Computed values

Calculations on CSi3 (Cm) with r2SCAN meta-GGA yield an average distance d_avg from C to the 4 nearest atoms of 1.961 angstrom.